Relaxed structures from a DFT study of Al on C's site next to S on C's site in C (Fd-3m)

They can include metastable forms, forms that only their symmetry keeps from distorting, and reference structures, such as a clean host or a free molecule. Many lattices were held, and may come from another functional. Learned potentials proposed many of the starting structures, and made any amorphous part.

A supercell with the defect (1 Al, 214 C and 1 S atoms, charge +1), relaxed in r2SCAN:
216
Lattice="0 0 10.6793 0 -10.6793 0 10.6793 0 0" pbc="T T T"
C 4.141 -6.811 0.236
C 0.438 -10.24 0.442
C 4.007 -10.238 0.437
C 7.572 -10.242 0.44
C 2.219 -8.467 0.438
C 5.82 -8.49 0.43
C 9.331 -8.468 0.441
C 0.405 -6.711 0.446
C 7.568 -6.677 0.437
C 5.798 -4.889 0.437
C 9.336 -4.895 0.443
C 0.413 -3.083 0.448
C 4.041 -3.074 0.446
C 7.57 -3.107 0.442
C 2.225 -1.327 0.443
C 5.798 -1.321 0.441
C 9.337 -1.328 0.443
S 2.244 -4.914 0.463
C 3.108 -9.353 1.327
C 6.69 -9.36 1.327
C 10.21 -9.366 1.336
C 1.276 -7.616 1.349
C 4.942 -7.611 1.284
C 8.449 -7.568 1.331
C 6.683 -5.778 1.327
C 10.216 -5.787 1.336
C 8.452 -3.999 1.334
C 4.946 -3.946 1.349
C 3.117 -2.206 1.336
C 6.696 -2.201 1.335
C 10.215 -2.205 1.338
C 1.33 -0.443 1.334
C 4.898 -0.439 1.331
C 8.454 -0.444 1.334
C 1.244 -3.914 1.416
Al 3.435 -6.104 1.654
C 2.219 -10.237 2.225
C 5.788 -10.233 2.221
C 9.332 -10.242 2.224
C 0.402 -8.494 2.222
C 3.996 -8.471 2.214
C 7.563 -8.457 2.221
C 5.802 -6.666 2.214
C 9.333 -6.679 2.228
C 7.568 -4.889 2.225
C 5.824 -3.072 2.221
C 9.335 -3.107 2.229
C 0.438 -1.325 2.229
C 4.01 -1.323 2.228
C 7.572 -1.323 2.223
C 0.405 -4.897 2.259
C 2.227 -3.074 2.259
C 2.017 -6.811 2.359
C 4.141 -4.687 2.359
C 1.32 -9.36 3.119
C 4.893 -9.343 3.112
C 8.448 -9.346 3.115
C 6.673 -7.563 3.112
C 10.214 -7.572 3.121
C 8.449 -5.783 3.117
C 6.69 -3.99 3.119
C 10.212 -3.998 3.133
C 1.328 -2.202 3.132
C 4.903 -2.205 3.121
C 8.453 -2.216 3.118
C 3.113 -0.439 3.117
C 6.676 -0.439 3.115
C 10.226 -0.443 3.118
C 3.066 -7.611 3.161
C 1.277 -5.8 3.165
C 4.942 -5.735 3.161
C 3.13 -3.946 3.165
C 0.436 -10.24 4.009
C 4.003 -10.233 4.006
C 7.561 -10.231 4.003
C 2.213 -8.49 4.039
C 5.78 -8.45 3.999
C 9.333 -8.458 4.007
C 0.402 -6.673 4.043
C 3.996 -6.666 4.02
C 7.563 -6.673 4.006
C 2.219 -4.889 4.016
C 5.821 -4.882 4.039
C 9.331 -4.893 4.016
C 0.439 -3.109 4.013
C 4.003 -3.072 4.043
C 7.57 -3.106 4.009
C 2.223 -1.321 4.016
C 5.788 -1.324 4.007
C 9.342 -1.333 4.007
C 3.109 -9.36 4.909
C 6.672 -9.342 4.89
C 10.227 -9.346 4.895
C 1.32 -7.57 4.909
C 4.893 -7.563 4.892
C 8.448 -7.566 4.894
C 3.109 -5.778 4.901
C 6.69 -5.778 4.909
C 10.21 -5.787 4.915
C 1.33 -4 4.901
C 4.901 -3.99 4.908
C 8.452 -3.999 4.9
C 3.117 -2.201 4.915
C 6.676 -2.218 4.895
C 10.231 -2.221 4.899
C 1.33 -0.443 4.9
C 4.896 -0.439 4.894
C 8.452 -0.442 4.894
C 2.222 -10.242 5.79
C 5.785 -10.231 5.779
C 9.341 -10.235 5.783
C 0.436 -8.46 5.788
C 4.003 -8.457 5.782
C 7.561 -8.455 5.779
C 2.219 -6.677 5.786
C 5.788 -6.673 5.782
C 9.332 -6.675 5.79
C 0.438 -4.893 5.788
C 4.007 -4.889 5.786
C 7.572 -4.892 5.79
C 2.224 -3.107 5.788
C 5.791 -3.106 5.788
C 9.344 -3.112 5.786
C 0.442 -1.334 5.786
C 4.005 -1.323 5.79
C 7.565 -1.332 5.783
C 1.33 -9.352 6.671
C 4.896 -9.346 6.667
C 8.452 -9.346 6.67
C 3.113 -7.568 6.668
C 6.676 -7.566 6.667
C 10.226 -7.569 6.672
C 1.33 -5.786 6.671
C 4.898 -5.783 6.668
C 8.454 -5.785 6.672
C 3.116 -4 6.671
C 6.682 -3.999 6.671
C 10.232 -4.003 6.674
C 1.333 -2.222 6.674
C 4.899 -2.216 6.672
C 8.455 -2.222 6.674
C 3.115 -0.444 6.672
C 6.676 -0.442 6.67
C 10.232 -0.446 6.674
C 2.223 -8.468 7.549
C 5.798 -4.893 7.549
C 0.442 -10.238 7.562
C 4.005 -10.242 7.55
C 7.565 -10.235 7.559
C 5.789 -8.458 7.551
C 9.342 -8.458 7.56
C 0.438 -6.68 7.553
C 4.01 -6.679 7.551
C 7.572 -6.675 7.55
C 2.225 -4.895 7.554
C 9.338 -4.895 7.556
C 0.443 -3.112 7.561
C 4.011 -3.108 7.553
C 7.568 -3.112 7.562
C 2.225 -1.328 7.556
C 5.788 -1.332 7.56
C 9.344 -1.335 7.562
C 3.117 -9.366 8.429
C 10.231 -9.35 8.449
C 6.676 -9.346 8.446
C 1.328 -7.584 8.431
C 4.903 -7.573 8.433
C 8.453 -7.569 8.445
C 3.117 -5.787 8.434
C 6.696 -5.787 8.429
C 10.215 -5.789 8.434
C 1.335 -4.005 8.442
C 4.914 -3.998 8.43
C 3.119 -2.205 8.434
C 6.68 -2.221 8.449
C 4.899 -0.443 8.445
C 8.456 -4.003 8.45
C 10.234 -2.225 8.453
C 1.333 -0.446 8.45
C 8.455 -0.445 8.45
C 2.224 -10.24 9.335
C 5.791 -10.239 9.334
C 9.344 -10.238 9.34
C 0.439 -8.465 9.337
C 4.004 -8.494 9.3
C 7.57 -8.46 9.334
C 2.228 -6.711 9.302
C 5.824 -6.673 9.3
C 9.335 -6.68 9.335
C 0.413 -4.899 9.311
C 4.041 -4.897 9.302
C 7.57 -4.893 9.335
C 2.23 -3.083 9.311
C 5.795 -3.109 9.337
C 9.343 -3.112 9.34
C 0.442 -1.333 9.34
C 4.01 -1.325 9.335
C 7.568 -1.334 9.339
C 1.245 -5.867 10.143
C 3.197 -3.915 10.143
C 1.33 -9.352 10.228
C 4.901 -9.36 10.218
C 8.452 -9.351 10.228
C 3.13 -7.616 10.175
C 6.69 -7.57 10.218
C 10.212 -7.583 10.226
C 4.946 -5.8 10.175
C 8.452 -5.786 10.228
C 6.682 -4 10.228
C 10.223 -4.005 10.233
C 1.335 -2.214 10.233
C 4.914 -2.202 10.226
C 8.456 -2.222 10.231
C 3.116 -0.443 10.228
C 6.682 -0.443 10.228
C 10.232 -0.446 10.231
